Simulation summary

Formula; Space group; Case; Method; Remark; Result
gallium zinc oxide (amorphous, 2 Ga per 1 Zn); -; O atom (bonded to 2 Ga and 1 Zn at 1.84 to 1.94 Å) (the 3rd highest in coupling of 3 such), melt-quench model no. 5, without defects; r2SCAN with semicore states; "such values missed their lab check; a learned potential made the glass"; NQCC C_Q for ¹⁷O 3.95 MHz
TaC; Fm-3m; La on Ta's site, rich limits set by the pure elements or spontaneous vacancies, ignoring other compounds; PBEsol on r2SCAN geometries; not checked against measurements; "defect formation energy of dissolved La, Ta-rich chemical potentials, bulk La reference 3.31 eV; defect formation energy of dissolved La, C-rich chemical potentials, bulk La reference 2.88 eV"
HCN* → CN* + H* on Pt(111); -; -; harmonic transition-state theory on optB88-vdW//rev-vdW-DF2; the same calculation in rev-vdW-DF2 missed its lab check on barriers; "lg(k_fwd/s⁻¹) at 200 °C 3.3; lg(k_fwd/s⁻¹) at 300 °C 5.1; lg(k_fwd/s⁻¹) at 400 °C 6.4; log10 of the reverse rate constant in s⁻¹ at 300 °C, per site at unit coverages 5.4; reactive sticking coefficient at 300 °C (log10) -2.5"
Ni2Si; Pnma; Si-site Zn; r2SCAN; -; "q_Bader(Zn) 0.29 e; Zn magnetic moment 0 Bohr magnetons; Ω_rel 1.5 Å3; d_min(Zn-Ni) 2.37 Å; d_min(Zn-Si) 3.03 Å"
GeO2 (amorphous); -; one Ar atom, most stable site in a single supercell, center 3.15 Å from the nearest unperturbed host atom, shortest guest–host distance d(Ar–O) = 3.17 Å; r2SCAN on r2SCAN+rVV10 geometries; "not checked against measurements; a learned potential made the glass"; incorporation energy E_inc (free-gas reference, negative means bound) -0.06 eV
monoclinic ZrO2; -; Zr-site Al, defects of charge -1 at 1 x 10^20 /cm^3, no scattering by free electrons or holes, axis convention c > b > a; HSE06 (partly with r2SCAN force constants) + T-matrix and Boltzmann transport; "the same calculation in r2SCAN missed its lab check on dopants that give free carriers; the defect's scattering is probably a little low; the host's anharmonic force constants fit less well than usual"; κph (∥ b, T = 300 K) 10.1 W/mK
hydroxylated α-cristobalite SiO2(101) (single silanols, 4.9 OH/nm²); -; band of the Si-O stretch of OH bonded to Si and Y (one mode per cell) at the reacting site before the step Y-O-H* + HfCl4 → Y-O-HfCl3* + HCl (earlier: YCp3 binds at O-H and loses Cp as CpH, then H2O replaces the grafted group's Cp with OH, releasing CpH (twice)), lateral cell size 1.6 nm²; r2SCAN+rVV10; "such values missed their lab check in r2SCAN+rVV10; one OH had gained or lost an atom beforehand, which the equation doesn't show; noisy force constants"; "harmonic frequency ω 880 cm^-1; harmonic frequency with H replaced by D 875 cm^-1"
gas-phase reaction WH2Cp2 + BCl3 → WHCp2Cl + BHCl2; -; -; ωB97X-D3(BJ); -; "singlet TS entropy relative to isolated reactants (T = 298 K, p = 1 bar) -175.9 J/(mol K); ΔZPVE from the separated reactants to the singlet TS 7.9 kJ/mol"
surface-hydroxylated hexagonal La2O3(0001) with a rearranged, OH-bearing structure, after adsorption of 5.0 × 10¹⁴ HF molecules/cm²; -; lateral cell area of 1.20 nm²; HSE06//r2SCAN+rVV10; a rebuilt layer, which a real surface needn't reach; modification-induced vacuum level shift, measured against the potential deep inside the slab 0.89 eV
indium zinc oxide (amorphous, 5 In per 1 Zn); -; "O atom (of a hydroxyl; neighbours In at 2.23 Å (which has 6 O), In at 2.26 Å (5 O), In at 2.28 Å (5 O); H at 0.984 Å; 0.98 Å from the defect) at interstitial H (charge +1; as a hydroxyl; nearest metals In at 2.4 Å, In at 2.6 Å, Zn at 2.8 Å, In at 2.8 Å and In at 2.8 Å)"; r2SCAN ΔSCF; "a learned potential made the glass; without the cell's charged background, about 0.2 eV higher per unit of positive charge"; O 1s binding energy relative to the average for oxygen in the defect-free film 1.95 eV
Bi-substituted GaN (P63mc, N-site dopant fraction 2.78%, dopant concentration 1.2×10²¹ cm⁻³); -; periodic charge-neutral doping, pristine r2SCAN lattice constants, SOC not included; HSE06 on r2SCAN geometries; "not checked against measurements; other states lie between the host-like edges"; theoretical bandgap from the top of the filled bands to the bottom of the empty bands in the doped cell, on the sampled k-mesh 1.630 eV
MoCl5 adsorbed on Si(111)-(1×1)-Cl with monolayer Cl termination of the top Si atoms; -; molecular adsorbate, areal density 0.87 nm⁻²; r2SCAN+rVV10; "not checked against measurements; the gap nearly closes, so it's sensitive to the cell and method"; ΔE_ads (negative means binding) -0.37 eV
6-layer WSe2 with AbA BcB AbA BcB CaC AbA stacking; -; anion positions in capital letters, lowest atomic plane first; rev-vdW-DF2; "not checked against measurements; sensitive to the choice of valence shells"; "interlayer gap d between layers 1 and 2 from the bottom, measured between facing atomic planes 3.181 Å; interlayer gap d between layers 2 and 3 from the bottom, measured between facing atomic planes 3.183 Å; interlayer gap d between layers 3 and 4 from the bottom, measured between facing atomic planes 3.185 Å; interlayer gap d between layers 4 and 5 from the bottom, measured between facing atomic planes 3.183 Å; interlayer gap d between layers 5 and 6 from the bottom, measured between facing atomic planes 3.183 Å"
Ga dangling bond with three N back-bonds plus an added Cl atom near the interface between SiO2 and the polar faces of Al0.25Ga0.75N; -; in the Al0.25Ga0.75N layer, 0.6 Å from its metal-polar (0001) boundary with SiO2 (interface 1); HSE06; "one site in one model; the passivant also bonds to other atoms"; "total spin magnetic moment (q = -2) 0.00 Bohr magnetons; minimum bond length at the Cl atom (Cl–Ga bond), charge state -2 2.478 Å; IAO-based partial atomic charge on Cl at total charge -2 -0.15 e"
amorphous In-Ga oxide (In:Ga = 3:1); -; "O atom (bonded to 1 In and 2 Ga; 2.85 Å from the defect) at an O vacancy holding two H (charge +2; as one H on metal and a hydroxyl; the missing O was bonded to 2 In and 2 Ga; nearest metals Ga at 1.8 Å, In at 2.4 Å, Ga at 2.4 Å, In at 2.4 Å and Ga at 3.4 Å)"; LAK on r2SCAN geometries; "such values missed their lab check; a learned potential made the glass"; NQCC C_Q for ¹⁷O 3.13 MHz
o-HfO2; Pca2_1; Hf-site Sc complexed with Hf-site Ti, charge 0, spin 1/2, about C1 symmetry, nucleus: O with 3 Hf at 2.13 to 2.21 Å and 1 Ti at 2.28 Å, 2.61 Å from the atom with the most spin; r2SCAN on HSE06 geometries; "a lower, rearranged state exists; the electron may be partly the host's own"; "e²qQ/h for ¹⁷O -2.46 MHz; Voronoi spin population of the atom 0.040 electrons"
nitrogen dangling bond with two Si neighbours and one Ga neighbour plus an added F atom, near the interface of Si3N4 grown on the polar faces of GaN; -; 1.3 Å deep in a-Si3N4 on Ga-face GaN (0001), interface 1; HISS; "one site in one model; shallow levels aren't counted; a lower structure may be missing; the passivant also bonds to other atoms; the passivant doesn't stay bonded at the defect; the defect moves or rebonds away from this site"; "stable charge state q at EF = EV (GaN) 0.00 e; equilibrium charge state with EF at the conduction band edge of GaN -2 e"
unmodified NiAl (110) surface; -; ordered monolayer of the sulfonic acid C8H18O3S (R-SO3H → RSO3* + ½ H2, R = octyl), areal density 3.46 nm⁻², 2-molecule supercell; BEEF-vdW on rev-vdW-DF2 geometries; not checked against measurements; "grafting energy per molecule from the vapour onto the ungrafted surface (favourable when negative) -2.21 eV; work function Φ of the uncoated substrate 4.91 eV"
otherwise clean Si(001)-(2×1); -; reaction CH3* + H* → CH4(g) (recombinative desorption) at facing atoms of two dimer rows (Si-CH3 and Ge-H), periodic cell with a 2.36 nm² cross section; HSE06-D3(BJ)//r2SCAN+rVV10; "not checked against measurements; a bare dimer is flat rather than buckled in some state"; reaction energy ΔE with the products at infinite separation 1.19 eV
amorphous In-Ga-Zn oxide (In:Ga:Zn = 3:2:1); -; "O atom (bonded to 2 In and 1 Ga; 1.63 Å from the defect) at interstitial H (charge +1; as a hydroxyl; nearest metals In at 2.6 Å, In at 2.6 Å, Ga at 2.6 Å, Ga at 2.7 Å and In at 3.0 Å)"; r2SCAN; "not checked against measurements; a learned potential made the glass; without the cell's charged background, about 0.2 eV higher per unit of positive charge; with the core hole its sign may differ"; "initial-state chemical shift of the O 1s binding energy from its mean in the defect-free film 0.12 eV; initial-state contribution to the O 1s binding energy shift, referenced to the same atom with no defect present 0.45 eV"
a-In–Ga–Zn–O with cation ratio In:Ga:Zn = 1:4:1; -; "metal with a share of the trapped electrons at interstitial H (charge -1; with two electrons trapped on metals)"; r2SCAN; "such values missed their lab check; a learned potential made the glass; some sites may ionize in a larger cell; some sites include a lasting rearrangement of the glass; most sites are probably less stable than at charge +1"; "site-averaged magnitude of the ⁶⁷Zn NMR quadrupolar coupling C_Q (6 such Zn sites) 17.8 MHz; min abs(C_Q) of ⁶⁷Zn over 6 sites where the atom is Zn 7.8 MHz; greatest magnitude of C_Q = e²qQ/h for ⁶⁷Zn among 6 sites where the species is Zn 25.3 MHz; spread (1 s.d.) in the absolute value of the nuclear quadrupole coupling constant C_Q of ⁶⁷Zn among 6 sites where the atom is zinc 7.2 MHz"
fluorinated w-ZnO(10-10), 11.9 F nm⁻²; -; "surface Zn atom (bonded to 3 F and O, and to Cl of the adsorbate; 1.3 Å below the adsorbate-free surface's top heavy atom) beside reacted AlMe2Cl (split into C2H6Al (on F, O and Zn) and Cl (on Zn)), adsorbate coverage of 0.75 per nm²"; PBEsol ΔSCF on r2SCAN+rVV10 geometries; "its lab check passed, but had no case like this; the surface is metastable, as it has a lower form; other products may be lower"; Zn 2p3/2 CLS relative to the substrate component 0.52 eV
elementary step CH3CH2OH* → CH3CHOH* + H* on the Rh(111) surface precovered by 2.5 Me-amd nm⁻²; -; 1.57 nm² cell, Me-amd: N,N'-dimethylacetamidinate; r2SCAN+rVV10//rev-vdW-DF2; "the same calculation in rev-vdW-DF2 missed its lab check on clean surfaces' barriers; the slab's lower magnetic state isn't used; it binds differently on the clean surface; the clean surface's cell may differ in width"; ETS(covered) − ETS(clean), both relative to the gas phase 0.04 eV
a free-standing (110) film of 6 cation layers cut from rutile (P42/mnm) TiO2; -; 2×1 cell, bare, doped with 1 Zr for Ti per 38 Å² cell, dopants in the second cation layer; r2SCAN on r2SCAN+rVV10 geometries; not checked against measurements; "solution energy (taking up monoclinic ZrO2 and giving off rutile TiO2) 0.639 eV per Zr; dopant-induced shift in the vacuum-level step ΔE_vac (dopant side minus far side) 0.23 eV"
luzonite AlGa3As4; P-43m; interstitial K, ordered alloy; r2SCAN; -; Bader charge of the K atom in charge state +1 0.60 e
Zn4SeS3; P-43m; interstitial Mo, ordered alloy; DD-RSH-CAM; "a lower state may be missing; this method missed its lab check"; highest thermodynamically stable charge state 3 e
reaction MoH2Cp2* → MoHCp2* + H* on Mo(110) precovered with 1.7 (Cp) per nm²; -; simulation cell of 1.75 nm² in the surface plane; harmonic transition-state theory on rev-vdW-DF2; "this method missed its lab check on clean surfaces' barriers; an adsorbate's ring lies on the surface, and has nearly left its metal; may be too fast, as any rise to the separated fragments isn't counted"; "lg(k_fwd/s⁻¹) at 200 °C 11.4; lg(k_fwd/s⁻¹) at 300 °C 11.7; lg(k_fwd/s⁻¹) at 400 °C 11.9"
clean β-Si3N4 (0001) surface after reconstruction; -; one impact of a neutral 25 eV O atom, 0° off-normal, 0 K slab, initial line of flight 1.78 Å from N (z = 0.8 Å) and 0.46 Å from Si (z = 1.9 Å), depth z positive into the slab from the outermost host atom; r2SCAN molecular dynamics; one trajectory, not a mean; "projectile–nearest-atom separation at 0.5 fs 3.02 Å; projectile–nearest-atom separation at 4.1 fs 2.53 Å; projectile–nearest-atom separation at 7.7 fs 2.13 Å; projectile–nearest-atom separation at 11.3 fs 1.69 Å; projectile–nearest-atom separation at 15.6 fs 1.12 Å; projectile–nearest-atom separation at 16.2 fs 1.11 Å"
a-Ga2O3; -; "Ga atom (bonded to 4 O; 3.01 Å from the defect) at interstitial H (charge +1; as a hydroxyl; nearest metals Ga at 2.4 Å, Ga at 2.4 Å, Ga at 2.8 Å, Ga at 3.0 Å and Ga at 3.3 Å)"; r2SCAN; "not checked against measurements; a learned potential made the glass; without the cell's charged background, about 0.2 eV higher per unit of positive charge; with the core hole its sign may differ"; "initial-state chemical shift of the Ga 1s binding energy from its mean in the defect-free film 0.25 eV; initial-state contribution to the Ga 1s binding energy shift, referenced to the same atom with no defect present 0.04 eV"
monolayer PbS (SnS type); -; relaxed from a polar start; PBEsol; "not checked against measurements; it has no polar well"; "E_VBM − E_vac (top side) -4.412 eV; CB edge position vs. top vacuum level -2.877 eV"
orthorhombic antipolar ZrO2 (space group No. 61, Pbca) containing thulium on 18.8% of its cation sites and charge-balancing oxygen vacancies on 4.69% of its O sites; -; zero pressure, one Zr26Tm6O61 SQS; PBEsol; "not checked against measurements; the polar phase is strongly distorted; a more distorted form of the stress-free antipolar phase is lower"; relative energy (polar Pca2_1 phase = 0) 2.3 meV per formula unit
amorphous InGaZnO4 with 6.9 OH per nm²; -; "surface Ga atom (bonded to 3 O, and to N of the adsorbate; 1.4 Å below the adsorbate-free surface's top heavy atom) beside the adsorbed product of the step O-H* + O-Zr(C5H5)(NMe2)2* → (O)2Zr(C5H5)(NMe2)* + HNMe2 (earlier: ZrCp(NMe2)3 binds at O-H and loses NMe2 as HNMe2), coverage 0.86 per nm²"; PBEsol ΔSCF on r2SCAN+rVV10 geometries; "its lab check passed, but had no case like this; one small patch, and a learned potential made the glass; the surface is metastable, as it has a lower form; the product may have lower forms"; Ga 2p3/2 CLS relative to the substrate component 0.96 eV